Relaxed structures from a DFT study of these cases:
- tricarbonyl(trimethylenemethane)ruthenium adsorbed on a full inhibitor layer of aniline (bound by aniline → C6H6N* + ½ H2; 3.4 per nm²) on bare WC(0001), ending in W
- the reaction [C6H6N]* + Ru(tmm)(CO)3 → [C6H6N]Ru(tmm)(CO)2* + CO (Ru(tmm)(CO)3 = tricarbonyl(trimethylenemethane)ruthenium) at a full inhibitor layer of aniline (bound by aniline → C6H6N* + ½ H2; 3.4 per nm²) on bare WC(0001), ending in W
- the reaction Ru(tmm)(CO)3 → C7H5O3Ru* + H* (by C-H scission; Ru(tmm)(CO)3 = tricarbonyl(trimethylenemethane)ruthenium) at a full inhibitor layer of aniline (bound by aniline → C6H6N* + ½ H2; 3.4 per nm²) on bare WC(0001), ending in W
- the reaction Ru(tmm)(CO)3 → Ru(tmm)(CO)2* + CO* (Ru(tmm)(CO)3 = tricarbonyl(trimethylenemethane)ruthenium) at a full inhibitor layer of aniline (bound by aniline → C6H6N* + ½ H2; 3.4 per nm²) on bare WC(0001), ending in W
- tricarbonyl(trimethylenemethane)ruthenium adsorbed on a full inhibitor layer of aniline (bound by aniline → C6H6N* + ½ H2; 3.4 per nm²), less one molecule per cell, on bare WC(0001), ending in W
- the reaction Ru(tmm)(CO)3 → C7H5O3Ru* + H* (by C-H scission; Ru(tmm)(CO)3 = tricarbonyl(trimethylenemethane)ruthenium) at a full inhibitor layer of aniline (bound by aniline → C6H6N* + ½ H2; 3.4 per nm²), less one molecule per cell, on bare WC(0001), ending in W
- the reaction Ru(tmm)(CO)3 → Ru(tmm)(CO)2* + CO* (Ru(tmm)(CO)3 = tricarbonyl(trimethylenemethane)ruthenium) at a full inhibitor layer of aniline (bound by aniline → C6H6N* + ½ H2; 3.4 per nm²), less one molecule per cell, on bare WC(0001), ending in W
- the reaction [C6H6N]* + Ru(tmm)(CO)3 → [C6H6N]Ru(tmm)(CO)2* + CO (Ru(tmm)(CO)3 = tricarbonyl(trimethylenemethane)ruthenium) at a full inhibitor layer of aniline (bound by aniline → C6H6N* + ½ H2; 3.4 per nm²), less one molecule per cell, on bare WC(0001), ending in W

They can include metastable forms and reference structures, such as a clean host or a free molecule. Learned potentials proposed many of the starting structures, and made any amorphous part.

A slab (C55H18N2O3RuW48), relaxed in r2SCAN+rVV10 with the first 36 atoms held:
127
Lattice="10.0706 0 0 -5.0353 8.7213 0 0 0 30" pbc="T T F"
W 0 0 6
W 5.035 0 6
W 2.518 1.454 6
W 7.553 1.454 6
W 0 2.907 6
W 5.035 2.907 6
W -2.518 4.361 6
W 2.518 4.361 6
W 0 5.814 6
W 5.035 5.814 6
W -2.518 7.268 6
W 2.518 7.268 6
C 1.679 0 7.416
C 6.714 0 7.416
C -0.839 1.454 7.416
C 4.196 1.454 7.416
C 1.679 2.907 7.416
C 6.714 2.907 7.416
C -0.839 4.361 7.416
C 4.196 4.361 7.416
C -3.357 5.814 7.416
C 1.679 5.814 7.416
C -0.839 7.268 7.416
C 4.196 7.268 7.416
W 0 0 8.833
W 5.035 0 8.833
W 2.518 1.454 8.833
W 7.553 1.454 8.833
W 0 2.907 8.833
W 5.035 2.907 8.833
W -2.518 4.361 8.833
W 2.518 4.361 8.833
W 0 5.814 8.833
W 5.035 5.814 8.833
W -2.518 7.268 8.833
W 2.518 7.268 8.833
C 9.232 1.447 10.248
C 4.197 1.457 10.249
C 1.683 2.91 10.248
C -0.842 4.363 10.249
C -0.841 7.268 10.247
C 6.713 2.912 10.252
C 4.2 4.365 10.255
C 1.683 5.82 10.255
C 6.711 5.814 10.255
C 4.193 7.265 10.26
C -3.359 8.72 10.252
C 1.679 8.715 10.255
W -0.002 2.898 11.649
W 7.555 1.45 11.659
W 2.523 1.45 11.66
W 5.037 2.915 11.669
W -2.523 4.368 11.673
W 2.526 4.37 11.663
W -0.002 5.819 11.661
W 5.034 5.816 11.68
W -2.518 7.266 11.668
W 2.517 7.266 11.693
W -0.004 8.719 11.659
W 5.03 8.716 11.673
C 9.233 1.43 13.107
C 4.204 1.46 13.1
C 1.692 2.908 13.061
C 6.723 2.919 13.089
C -0.854 4.357 13.071
C 4.203 4.359 13.113
C -3.344 5.811 13.125
C 1.67 5.829 13.129
C -0.849 7.263 13.089
C -3.367 8.712 13.106
C 1.664 8.703 13.096
C 4.173 7.266 13.156
W 2.526 1.466 14.421
W 7.503 1.451 14.44
W 0.042 2.92 14.43
W 4.98 0.015 14.478
W 5.051 2.925 14.514
W 2.526 4.343 14.485
W -2.458 4.358 14.517
W -0.018 5.802 14.484
W 5.073 5.819 14.493
W -2.539 7.281 14.483
W -5.017 8.692 14.49
W 2.479 7.276 14.608
C 6.608 0.205 15.969
C -0.716 4.303 16.059
C 6.686 2.624 16.327
C 1.452 2.98 16.284
C -4.157 7.226 16.298
C 7.438 1.354 16.478
C -0.037 3.008 16.482
H 1.946 2.052 16.646
C 2.232 4.186 16.63
C 1.473 5.39 16.594
C 0.03 5.5 16.579
C 5.272 0.147 16.67
C 5.245 2.631 16.749
H 7.248 3.485 16.721
H 4.395 5.563 16.764
H 4.029 8.342 16.845
H 0.521 0.641 16.94
C 5.406 5.924 16.935
H -2.153 6.48 16.949
N 2.235 6.57 16.861
H -2.295 8.321 16.894
C 5.106 8.377 16.912
H 6.137 5.132 16.969
C -2.785 7.36 16.957
C 4.769 1.366 17.205
H -0.06 7.968 17.206
H 8.116 1.22 17.313
H -0.487 2.4 17.258
H 3.076 4.115 17.311
H -0.418 6.171 17.308
H 4.952 3.473 17.372
H 3.067 6.365 17.406
H 1.696 7.271 17.357
N 3.805 1.328 18.154
H 3.569 0.454 18.591
H 3.53 2.168 18.633
Ru 5.833 7.249 18.62
C -3.271 5.931 19.632
C 4.191 7.044 19.569
C 1.317 0.04 19.664
O 3.185 6.91 20.103
O -2.666 5.126 20.172
O 1.575 0.979 20.27

A slab (C55H18N2O3RuW48), relaxed in r2SCAN+rVV10 with the first 36 atoms held:
127
Lattice="10.0706 0 0 -5.0353 8.7213 0 0 0 30" pbc="T T F"
W 0 0 6
W 5.035 0 6
W 2.518 1.454 6
W 7.553 1.454 6
W 0 2.907 6
W 5.035 2.907 6
W -2.518 4.361 6
W 2.518 4.361 6
W 0 5.814 6
W 5.035 5.814 6
W -2.518 7.268 6
W 2.518 7.268 6
C 1.679 0 7.416
C 6.714 0 7.416
C -0.839 1.454 7.416
C 4.196 1.454 7.416
C 1.679 2.907 7.416
C 6.714 2.907 7.416
C -0.839 4.361 7.416
C 4.196 4.361 7.416
C -3.357 5.814 7.416
C 1.679 5.814 7.416
C -0.839 7.268 7.416
C 4.196 7.268 7.416
W 0 0 8.833
W 5.035 0 8.833
W 2.518 1.454 8.833
W 7.553 1.454 8.833
W 0 2.907 8.833
W 5.035 2.907 8.833
W -2.518 4.361 8.833
W 2.518 4.361 8.833
W 0 5.814 8.833
W 5.035 5.814 8.833
W -2.518 7.268 8.833
W 2.518 7.268 8.833
C 9.23 1.453 10.247
C 4.198 1.458 10.252
C 1.682 2.908 10.251
C 6.715 2.913 10.255
C -0.842 4.364 10.255
C 4.197 4.361 10.252
C -3.357 5.812 10.257
C 1.681 5.819 10.257
C -0.84 7.269 10.252
C 4.191 7.267 10.253
C -3.357 8.72 10.254
C 1.678 8.719 10.257
W 2.525 1.454 11.664
W 7.555 1.454 11.66
W 0 2.902 11.654
W 5.04 2.912 11.667
W 2.523 4.365 11.662
W 7.552 4.361 11.684
W -0.003 5.821 11.668
W 5.029 5.814 11.662
W -2.517 7.264 11.669
W 2.513 7.269 11.684
W -0.005 8.719 11.665
W 5.027 8.718 11.663
C -0.83 1.448 13.086
C 4.204 1.467 13.106
C 1.7 2.904 13.083
C 6.727 2.916 13.115
C 4.192 4.338 13.095
C -0.843 4.353 13.096
C -3.348 5.8 13.114
C 1.681 5.825 13.13
C -0.852 7.268 13.113
C 4.163 7.269 13.116
C -3.365 8.711 13.102
C 1.67 8.708 13.111
W 2.531 1.436 14.429
W 5.007 5.81 14.427
W 5.027 8.717 14.449
W 5.002 0.041 14.486
W 7.563 1.443 14.461
W 0.047 2.916 14.453
W 5.06 2.921 14.518
W 2.539 4.335 14.489
W 0.012 5.806 14.468
W -2.554 7.253 14.5
W -2.47 4.365 14.568
W 2.51 7.27 14.608
C 6.568 0.192 15.956
C -0.709 4.372 16.082
C 6.505 5.956 16.102
C -3.487 8.466 16.199
H 5.352 5.841 16.33
H -4.621 8.65 16.403
C 7.483 1.229 16.515
C 6.833 2.537 16.475
C 1.336 3.046 16.57
C -0.1 3.101 16.567
H 6.942 5.088 16.625
C 1.476 5.462 16.638
C 0.041 5.579 16.577
C 5.23 0.176 16.678
H 2.084 0.556 16.706
C 2.173 4.224 16.679
C 5.371 2.651 16.759
C -3.04 7.164 16.785
H 7.431 3.318 16.939
N 2.309 6.6 16.853
H 1.783 2.17 17.026
H 8.235 0.969 17.249
C 4.807 1.425 17.232
H -0.656 2.388 17.158
H -0.463 6.338 17.159
H 3.081 4.173 17.268
H 3.204 6.348 17.272
H -0.058 8.021 17.265
H 5.105 3.521 17.354
H 1.876 7.308 17.435
C -2.478 7.003 18.115
N 3.877 1.493 18.199
H -2.211 5.979 18.366
H -1.71 7.685 18.455
H 3.537 0.668 18.661
H 3.759 2.359 18.704
Ru 5.545 7.577 18.743
C 5.101 5.796 19.138
C 3.79 8.087 19.175
O 4.834 4.736 19.535
O 2.705 8.344 19.49
C 1.272 0.275 19.752
O 1.738 1.013 20.51

A slab (C55H18N2O3RuW48), relaxed in r2SCAN+rVV10 with the first 36 atoms held:
127
Lattice="10.0706 0 0 -5.0353 8.7213 0 0 0 30" pbc="T T F"
W 0 0 6
W 5.035 0 6
W 2.518 1.454 6
W 7.553 1.454 6
W 0 2.907 6
W 5.035 2.907 6
W -2.518 4.361 6
W 2.518 4.361 6
W 0 5.814 6
W 5.035 5.814 6
W -2.518 7.268 6
W 2.518 7.268 6
C 1.679 0 7.416
C 6.714 0 7.416
C -0.839 1.454 7.416
C 4.196 1.454 7.416
C 1.679 2.907 7.416
C 6.714 2.907 7.416
C -0.839 4.361 7.416
C 4.196 4.361 7.416
C -3.357 5.814 7.416
C 1.679 5.814 7.416
C -0.839 7.268 7.416
C 4.196 7.268 7.416
W 0 0 8.833
W 5.035 0 8.833
W 2.518 1.454 8.833
W 7.553 1.454 8.833
W 0 2.907 8.833
W 5.035 2.907 8.833
W -2.518 4.361 8.833
W 2.518 4.361 8.833
W 0 5.814 8.833
W 5.035 5.814 8.833
W -2.518 7.268 8.833
W 2.518 7.268 8.833
C 9.231 1.446 10.247
C 1.684 2.909 10.248
C -0.842 4.364 10.248
C -0.842 7.27 10.249
C 4.196 1.456 10.25
C 6.712 2.913 10.25
C 4.2 4.365 10.254
C 1.684 5.82 10.256
C 6.71 5.816 10.257
C 4.193 7.268 10.258
C -3.36 8.72 10.25
C 1.68 8.716 10.256
W -0.003 2.9 11.644
W 10.065 0 11.678
W 2.522 1.445 11.66
W 7.553 1.454 11.66
W 5.034 2.911 11.671
W 2.529 4.366 11.661
W 7.546 4.37 11.676
W 0.003 5.819 11.662
W 5.028 5.817 11.684
W -2.519 7.266 11.672
W 2.521 7.268 11.69
W -0.004 8.717 11.66
C 9.228 1.442 13.113
C 4.199 1.454 13.11
C 1.698 2.896 13.056
C 6.709 2.924 13.086
C 4.205 4.333 13.104
C -0.848 4.362 13.062
C -3.348 5.815 13.12
C 1.685 5.822 13.138
C -0.844 7.259 13.092
C 4.187 7.291 13.136
C -3.37 8.704 13.108
C 1.671 8.706 13.094
W 2.514 1.434 14.428
W 7.485 1.456 14.436
W 0.046 2.945 14.409
W 5.002 0.01 14.477
W 5.045 2.917 14.524
W 2.528 4.317 14.482
W -2.454 4.367 14.542
W -0.003 5.792 14.464
W 5.032 5.831 14.502
W -2.519 7.277 14.488
W 5.039 8.713 14.498
W 2.528 7.288 14.617
C 6.582 5.87 15.829
C 6.632 0.177 15.957
C -0.701 4.298 16.027
C 1.46 2.956 16.224
C 6.73 2.6 16.351
C -0.039 2.988 16.445
C 7.471 1.32 16.476
C 5.286 0.124 16.646
H 1.922 2.005 16.571
C 2.223 4.154 16.629
C 1.476 5.364 16.628
C 0.037 5.48 16.574
C 5.29 2.62 16.745
H 7.28 3.471 16.736
O -2.82 6.451 16.795
N 2.287 6.526 16.83
O 0.136 0.1 16.883
C 4.751 1.357 17.138
H -0.5 6.229 17.145
H 3.192 6.282 17.218
H -0.049 7.96 17.197
H 8.174 1.145 17.278
H -0.456 2.423 17.267
H 4.982 3.472 17.343
H 3.096 4.077 17.258
H 1.846 7.237 17.401
C -4.47 8.207 17.781
N 3.712 1.324 17.988
H 3.218 0.461 18.176
H 3.311 2.183 18.325
C 4.911 5.734 18.836
Ru -3.666 6.825 18.759
O 4.016 5.056 19.131
H -1.617 4.94 19.185
H -0.824 7.267 19.211
C -2.467 5.241 19.789
C -1.724 7.539 19.752
H 7.009 4.444 20.219
H -1.739 8.533 20.183
C -2.45 6.515 20.424
C -3.714 6.955 20.951
H -3.787 7.966 21.334
H 5.707 6.228 21.425

A slab (C55H18N2O3RuW48), relaxed in r2SCAN+rVV10 with the first 36 atoms held:
127
Lattice="10.0706 0 0 -5.0353 8.7213 0 0 0 30" pbc="T T F"
W 0 0 6
W 5.035 0 6
W 2.518 1.454 6
W 7.553 1.454 6
W 0 2.907 6
W 5.035 2.907 6
W -2.518 4.361 6
W 2.518 4.361 6
W 0 5.814 6
W 5.035 5.814 6
W -2.518 7.268 6
W 2.518 7.268 6
C 1.679 0 7.416
C 6.714 0 7.416
C -0.839 1.454 7.416
C 4.196 1.454 7.416
C 1.679 2.907 7.416
C 6.714 2.907 7.416
C -0.839 4.361 7.416
C 4.196 4.361 7.416
C -3.357 5.814 7.416
C 1.679 5.814 7.416
C -0.839 7.268 7.416
C 4.196 7.268 7.416
W 0 0 8.833
W 5.035 0 8.833
W 2.518 1.454 8.833
W 7.553 1.454 8.833
W 0 2.907 8.833
W 5.035 2.907 8.833
W -2.518 4.361 8.833
W 2.518 4.361 8.833
W 0 5.814 8.833
W 5.035 5.814 8.833
W -2.518 7.268 8.833
W 2.518 7.268 8.833
C 9.231 1.447 10.245
C 1.685 2.909 10.248
C -0.844 4.366 10.249
C -0.841 7.27 10.249
C 4.196 1.458 10.251
C 6.711 2.913 10.253
C 4.199 4.364 10.256
C 1.684 5.82 10.256
C 6.711 5.815 10.258
C 4.192 7.265 10.26
C -3.358 8.72 10.251
C 1.679 8.715 10.256
W -0.002 2.9 11.641
W 2.525 1.449 11.662
W 7.552 1.453 11.658
W 5.035 2.913 11.674
W 2.527 4.367 11.664
W 7.546 4.369 11.677
W 0 5.82 11.66
W 5.029 5.815 11.681
W -2.517 7.267 11.671
W 2.52 7.267 11.692
W -0.004 8.72 11.661
W 5.032 8.718 11.668
C 9.225 1.443 13.088
C 4.203 1.46 13.117
C 1.696 2.898 13.059
C 6.723 2.92 13.099
C 4.197 4.343 13.104
C -0.859 4.356 13.068
C -3.342 5.819 13.128
C 1.681 5.825 13.136
C -0.838 7.262 13.09
C 4.181 7.274 13.141
C -3.361 8.708 13.103
C 1.668 8.706 13.097
W 10.055 0.012 14.443
W 2.512 1.439 14.442
W 7.504 1.446 14.445
W 0.038 2.923 14.41
W 4.999 0.009 14.475
W 5.061 2.934 14.528
W 2.522 4.325 14.481
W -2.458 4.358 14.536
W -0.009 5.79 14.467
W 5.069 5.817 14.52
W -2.52 7.304 14.488
W 2.52 7.286 14.625
C 6.624 0.17 15.971
C -0.71 4.287 16.035
C 6.283 6.272 16.017
C 1.446 2.945 16.257
C 6.732 2.576 16.419
C 7.469 1.297 16.498
C -0.044 2.978 16.459
H 1.904 1.994 16.611
C 2.215 4.145 16.633
C 1.478 5.359 16.622
C 0.035 5.481 16.566
C 5.281 0.107 16.65
C 5.284 2.595 16.772
H 7.276 3.442 16.813
N 2.294 6.519 16.827
O -2.948 6.709 16.853
C 4.75 1.328 17.169
H 3.101 4.078 17.248
H -0.488 6.202 17.182
H 3.203 6.262 17.199
H -0.064 7.929 17.171
H 8.207 1.103 17.268
H -0.473 2.388 17.258
H 4.971 3.449 17.365
H 1.863 7.218 17.422
N 3.727 1.272 18.036
H 3.308 0.386 18.292
H 3.332 2.114 18.42
H -1.453 4.715 18.821
C 5.041 5.89 18.989
Ru -3.402 6.791 19.023
C -4.144 8.518 19.028
O 0.428 0.851 19.127
O 4.053 5.302 19.135
H -0.5 6.999 19.122
C -2.195 4.96 19.573
C -1.313 7.212 19.806
H 7.284 4.136 19.955
C -2.006 6.108 20.392
H -1.207 8.117 20.393
C -3.16 6.5 21.159
H 6.277 5.725 21.574
H -3.11 7.416 21.735

A slab (C55H18N2O3RuW48), relaxed in r2SCAN+rVV10 with the first 36 atoms held:
127
Lattice="10.0706 0 0 -5.0353 8.7213 0 0 0 30" pbc="T T F"
W 0 0 6
W 5.035 0 6
W 2.518 1.454 6
W 7.553 1.454 6
W 0 2.907 6
W 5.035 2.907 6
W -2.518 4.361 6
W 2.518 4.361 6
W 0 5.814 6
W 5.035 5.814 6
W -2.518 7.268 6
W 2.518 7.268 6
C 1.679 0 7.416
C 6.714 0 7.416
C -0.839 1.454 7.416
C 4.196 1.454 7.416
C 1.679 2.907 7.416
C 6.714 2.907 7.416
C -0.839 4.361 7.416
C 4.196 4.361 7.416
C -3.357 5.814 7.416
C 1.679 5.814 7.416
C -0.839 7.268 7.416
C 4.196 7.268 7.416
W 0 0 8.833
W 5.035 0 8.833
W 2.518 1.454 8.833
W 7.553 1.454 8.833
W 0 2.907 8.833
W 5.035 2.907 8.833
W -2.518 4.361 8.833
W 2.518 4.361 8.833
W 0 5.814 8.833
W 5.035 5.814 8.833
W -2.518 7.268 8.833
W 2.518 7.268 8.833
C -0.84 7.269 10.247
C 1.675 0 10.257
C -0.837 1.45 10.251
C 4.196 1.458 10.251
C 1.683 2.908 10.253
C 6.714 2.91 10.254
C -0.841 4.363 10.255
C 4.197 4.36 10.254
C 1.682 5.82 10.258
C 6.711 5.811 10.256
C 4.193 7.268 10.261
C 1.678 8.717 10.257
W 2.524 1.454 11.667
W 7.556 1.454 11.658
W 0.002 2.902 11.656
W 5.037 2.911 11.665
W 2.524 4.365 11.663
W 7.551 4.361 11.678
W -0.001 5.821 11.661
W 5.028 5.811 11.667
W -2.518 7.265 11.663
W 2.513 7.268 11.687
W -0.005 8.72 11.66
W 5.028 8.72 11.679
C -0.825 1.457 13.099
C 4.199 1.464 13.107
C 1.704 2.9 13.087
C 6.723 2.921 13.108
C 4.187 4.334 13.101
C -0.84 4.36 13.093
C -3.345 5.796 13.101
C 1.676 5.826 13.13
C -0.839 7.273 13.089
C 4.171 7.263 13.13
C -3.37 8.71 13.108
C 1.662 8.707 13.104
W 2.53 1.42 14.447
W 7.543 1.449 14.437
W 0.048 2.924 14.447
W 5.016 5.791 14.439
W 5 0.037 14.481
W 5.048 2.92 14.513
W 2.531 4.354 14.489
W 0.001 5.814 14.472
W -2.512 7.24 14.454
W 5.035 8.715 14.507
W -2.466 4.364 14.559
W 2.473 7.268 14.627
H 4.27 7.243 15.526
C 6.59 0.182 15.961
C -3.474 8.513 16.04
C -0.721 4.338 16.066
C 6.565 5.963 16.091
H 5.446 5.7 16.319
C 6.846 2.544 16.44
H 2.136 0.604 16.535
C 7.497 1.236 16.489
C 1.343 3.027 16.531
C -0.102 3.066 16.549
C 0.006 5.548 16.585
C 5.248 0.185 16.683
C 5.388 2.661 16.742
C 2.158 4.218 16.679
H 7.071 5.161 16.654
C 1.437 5.438 16.668
C -3.128 7.26 16.755
H 7.447 3.326 16.897
N 2.241 6.585 16.888
H 1.788 2.152 16.991
H 8.297 1 17.175
C 4.838 1.436 17.234
H -0.636 2.369 17.179
H -0.506 6.296 17.177
H 5.134 3.528 17.348
H 3.067 4.173 17.268
H 3.143 6.361 17.31
H -0.063 8.028 17.257
H 1.787 7.302 17.442
C -2.552 7.18 18.054
N 3.929 1.534 18.221
H -2.367 6.188 18.45
H -1.833 7.906 18.385
Ru 5.425 7.901 18.401
H 3.809 2.422 18.684
H 3.641 0.735 18.755
C 4.979 6.151 18.906
C 3.705 8.382 18.986
C 1.17 0.583 19.422
O 4.765 5.105 19.365
O 2.665 8.569 19.456
O 1.623 1.285 20.22

A slab (C55H18N2O3RuW48), relaxed in r2SCAN+rVV10 with the first 36 atoms held:
127
Lattice="10.0706 0 0 -5.0353 8.7213 0 0 0 30" pbc="T T F"
W 0 0 6
W 5.035 0 6
W 2.518 1.454 6
W 7.553 1.454 6
W 0 2.907 6
W 5.035 2.907 6
W -2.518 4.361 6
W 2.518 4.361 6
W 0 5.814 6
W 5.035 5.814 6
W -2.518 7.268 6
W 2.518 7.268 6
C 1.679 0 7.416
C 6.714 0 7.416
C -0.839 1.454 7.416
C 4.196 1.454 7.416
C 1.679 2.907 7.416
C 6.714 2.907 7.416
C -0.839 4.361 7.416
C 4.196 4.361 7.416
C -3.357 5.814 7.416
C 1.679 5.814 7.416
C -0.839 7.268 7.416
C 4.196 7.268 7.416
W 0 0 8.833
W 5.035 0 8.833
W 2.518 1.454 8.833
W 7.553 1.454 8.833
W 0 2.907 8.833
W 5.035 2.907 8.833
W -2.518 4.361 8.833
W 2.518 4.361 8.833
W 0 5.814 8.833
W 5.035 5.814 8.833
W -2.518 7.268 8.833
W 2.518 7.268 8.833
C -0.84 7.269 10.247
C 1.675 0 10.256
C -0.837 1.451 10.251
C 4.196 1.459 10.251
C 1.683 2.908 10.252
C 6.715 2.91 10.254
C -0.841 4.363 10.255
C 4.197 4.36 10.254
C 1.682 5.82 10.259
C 6.711 5.811 10.256
C 4.193 7.268 10.261
C 1.678 8.718 10.257
W 2.523 1.454 11.667
W 7.556 1.454 11.658
W 0.002 2.902 11.657
W 5.038 2.911 11.665
W 2.523 4.365 11.663
W 7.551 4.361 11.678
W -0.001 5.82 11.661
W 5.028 5.811 11.667
W -2.518 7.265 11.663
W 2.513 7.268 11.687
W -0.005 8.72 11.66
W 5.028 8.72 11.678
C -0.825 1.457 13.098
C 4.199 1.464 13.105
C 1.703 2.9 13.088
C 6.724 2.92 13.108
C 4.187 4.333 13.1
C -0.839 4.359 13.094
C -3.345 5.797 13.101
C 1.676 5.826 13.131
C -0.84 7.273 13.089
C 4.17 7.263 13.129
C -3.37 8.71 13.107
C 1.662 8.707 13.104
W 2.53 1.421 14.445
W 7.545 1.45 14.439
W 0.047 2.92 14.449
W 5.014 5.792 14.439
W 4.999 0.037 14.48
W 5.047 2.921 14.512
W 2.531 4.353 14.489
W 0.002 5.814 14.47
W -2.514 7.24 14.454
W 5.035 8.717 14.506
W -2.468 4.365 14.559
W 2.473 7.268 14.628
H 4.269 7.245 15.526
C 6.585 0.184 15.962
C -3.474 8.519 16.039
C -0.728 4.344 16.068
C 6.566 5.966 16.09
H 5.447 5.71 16.321
C 6.841 2.544 16.444
H 2.137 0.612 16.529
C 7.491 1.236 16.491
C 1.319 3.028 16.575
C -0.117 3.076 16.562
C 0.001 5.553 16.583
C 5.243 0.185 16.682
C 5.383 2.661 16.742
C 2.145 4.213 16.687
H 7.07 5.163 16.653
C 1.432 5.439 16.664
C -3.124 7.264 16.752
H 7.441 3.327 16.902
N 2.24 6.584 16.882
H 1.754 2.151 17.04
H 8.29 0.998 17.178
C 4.833 1.436 17.234
H -0.666 2.364 17.16
H -0.509 6.305 17.172
H 5.128 3.529 17.347
H 3.058 4.171 17.27
H 3.142 6.358 17.302
H -0.067 8.028 17.257
H 1.788 7.3 17.438
C -2.55 7.183 18.052
N 3.926 1.534 18.223
H -2.369 6.191 18.45
H -1.834 7.91 18.388
Ru 5.422 7.909 18.39
H 3.804 2.422 18.683
H 3.636 0.735 18.755
C 4.979 6.157 18.897
C 3.703 8.382 18.98
C 1.16 0.601 19.403
O 4.772 5.111 19.359
O 2.665 8.566 19.454
O 1.607 1.308 20.201

A slab (C55H18N2O3RuW48), relaxed in r2SCAN+rVV10 with the first 36 atoms held:
127
Lattice="10.0706 0 0 -5.0353 8.7213 0 0 0 30" pbc="T T F"
W 0 0 6
W 5.035 0 6
W 2.518 1.454 6
W 7.553 1.454 6
W 0 2.907 6
W 5.035 2.907 6
W -2.518 4.361 6
W 2.518 4.361 6
W 0 5.814 6
W 5.035 5.814 6
W -2.518 7.268 6
W 2.518 7.268 6
C 1.679 0 7.416
C 6.714 0 7.416
C -0.839 1.454 7.416
C 4.196 1.454 7.416
C 1.679 2.907 7.416
C 6.714 2.907 7.416
C -0.839 4.361 7.416
C 4.196 4.361 7.416
C -3.357 5.814 7.416
C 1.679 5.814 7.416
C -0.839 7.268 7.416
C 4.196 7.268 7.416
W 0 0 8.833
W 5.035 0 8.833
W 2.518 1.454 8.833
W 7.553 1.454 8.833
W 0 2.907 8.833
W 5.035 2.907 8.833
W -2.518 4.361 8.833
W 2.518 4.361 8.833
W 0 5.814 8.833
W 5.035 5.814 8.833
W -2.518 7.268 8.833
W 2.518 7.268 8.833
C 9.232 1.448 10.245
C 1.684 2.91 10.249
C -0.841 7.269 10.25
C 4.198 1.458 10.251
C 6.711 2.914 10.253
C -0.844 4.367 10.25
C 4.2 4.364 10.257
C 1.683 5.82 10.258
C 6.711 5.813 10.259
C 4.193 7.264 10.258
C -3.357 8.719 10.252
C 1.678 8.714 10.256
W -0.003 2.903 11.643
W 2.524 1.448 11.658
W 7.551 1.452 11.655
W 5.037 2.915 11.674
W 2.526 4.37 11.665
W 7.545 4.37 11.678
W 0 5.822 11.665
W 5.034 5.814 11.681
W -2.516 7.269 11.669
W 2.519 7.264 11.693
W -0.003 8.72 11.66
W 5.029 8.715 11.667
C 9.227 1.444 13.086
C 4.199 1.456 13.109
C 1.694 2.902 13.054
C 6.722 2.924 13.097
C 4.207 4.349 13.121
C -0.862 4.36 13.074
C -3.354 5.81 13.133
C -0.838 7.268 13.087
C 4.182 7.26 13.145
C -3.37 8.707 13.098
C 1.663 8.703 13.093
C 1.67 5.828 13.15
W -0.006 0.027 14.439
W 2.51 1.446 14.426
W 7.504 1.443 14.429
W 0.049 2.936 14.416
W 4.997 0.014 14.484
W 5.062 2.909 14.528
W -2.454 4.349 14.546
W 2.526 4.318 14.483
W -0.036 5.815 14.483
W 5.034 5.818 14.501
W -2.549 7.263 14.517
W 2.535 7.284 14.618
C 6.681 0.153 15.958
C -0.664 4.292 16.041
C -3.63 6.574 16.055
C 1.492 2.942 16.219
C 6.764 2.583 16.35
C 7.517 1.297 16.473
H 1.939 1.964 16.529
C -0.002 2.973 16.457
C 2.277 4.124 16.637
C 1.554 5.34 16.622
C 0.104 5.477 16.579
C 5.355 0.095 16.653
C 5.325 2.59 16.76
H 7.306 3.455 16.75
O 5.562 6.082 16.779
N 2.38 6.498 16.819
C 4.807 1.311 17.103
H 3.186 4.048 17.221
H 3.307 6.241 17.154
H 0.009 7.923 17.182
H 8.227 1.129 17.274
H -0.409 2.422 17.296
H -0.376 6.156 17.277
H 5.03 3.425 17.391
H 1.968 7.171 17.456
H 3.172 0.412 17.899
N 3.765 1.226 18.052
H 3.199 2.066 18.094
O 7.102 2.844 19.716
O 1.208 7.247 19.702
C 6.166 2.18 19.823
C 0.585 8.214 19.839
Ru 4.662 1.079 20.108
H 1.89 0.397 20.419
H 2.388 2.827 20.387
C 2.781 0.25 21.023
C 3.273 2.622 20.984
H 3.768 3.49 21.402
H -2.144 7.992 21.471
C 3.352 1.38 21.682
C 4.636 1.122 22.283
H 4.803 0.159 22.75
H 5.177 1.953 22.72
